Calculated properties

- SiC (P6₃mc), Si_C at a 90° C-core Shockley partial on the (0001) basal plane, 4H polytype, Burgers vector 1/3⟨1-100⟩, line along ⟨11-20⟩, glide plane (0001), core structure: glide set, with the single-period reconstruction, one defect per 12.3 Å of line: dielectric-dependent r2SCAN hybrid on r2SCAN geometries (remark: the same calculation in r2SCAN missed its lab check in Si; the clean core has a lower form, which was corrected for) binding energy to the dislocation (positive if they attract, charge 0) 2.48 eV
- an O vacancy near the interface of orthorhombic HfO2(100) on amorphous SiO2, 5.0 Å into the amorphous SiO2 from interface 1, total charge 0, reaction: Si-Si + a free H atom → Si• + H-Si, or a bridge of H: r2SCAN+rVV10 (remark: one path at one site in one model; an end point may not be fully relaxed; may include a change elsewhere in the stack; the start is hardly a minimum; not checked against measurements) forward barrier 0.00 eV, reaction energy (final less initial state) -1.44 eV
- galena (PbS) (Fm-3m), point defect Pᵢ: r2SCAN+rVV10 with HSE06 band edges (remark: a lower state may be missing; such peaks were too low in GaN; this method missed its lab check on levels) emission peak if radiative (electron capture at charge 0) 0.28 eV
- rutile GeO₂ (P4₂/mnm), point defect Mgᵢ, charge state +2, free-carrier scattering neglected, directionally averaged: PBEsol (partly with r2SCAN force constants) + T-matrix and Boltzmann transport (remark: the same calculation in r2SCAN missed its lab check on dopants that give free carriers; the defect's scattering is probably a little low) lattice thermal conductivity at 300 K (1e17 defects/cm³) 44.9 W/(m K), lattice thermal conductivity at 300 K (1e18 defects/cm³) 44.6 W/(m K), lattice thermal conductivity at 300 K (1e19 defects/cm³) 41.8 W/(m K), lattice thermal conductivity at 300 K (1e20 defects/cm³) 29.5 W/(m K), lattice thermal conductivity at 300 K (1e21 defects/cm³) 12.9 W/(m K)
- amorphous In-Ga-Zn oxide (In:Ga:Zn = 1:1:2), O atom (bonded to 2 In and 2 Zn at 1.95 to 2.25 Å), defect-free, quenched sample 8: r2SCAN (remark: such values missed their lab check; a learned potential made the glass) quadrupole coupling C_Q of ¹⁷O 2.21 MHz, field-gradient asymmetry η 0.71
- Pd₂Si (P-62m), germanium diffusion by exchange with a vacancy, Pd-site substitutional–vacancy pair, vacancy also on the Pd site: RPBE on r2SCAN geometries (remark: not checked against measurements; the host rearranges differently round the pair and the lone vacancy) solute-vacancy binding energy (positive if they attract) 0.48 eV
- diamond (C), Be_C–Si_C center, charge -1, spin 1/2, about C3v symmetry, nucleus: C with 4 C at 1.53 to 1.56 Å, 3.77 Å from the atom with the most spin, mean of 3 alike: HSE06 isotropic ¹³C hyperfine coupling a 20.1 MHz, axial ¹³C hyperfine coupling b (A∥ = a + 2b) 2.95 MHz, net spin on the atom (in its Voronoi cell) 0.025 electrons, net s spin on the atom (in its PAW sphere) 0.003 electrons, net p spin on the atom (in its PAW sphere) 0.010 electrons
- an extra Mo atom in amorphous TeO2, Fermi level at mid-gap: PBEsol on r2SCAN geometries (remark: not checked against measurements; a learned potential made the glass; no lower charge was tried) most stable charge state 0.00 e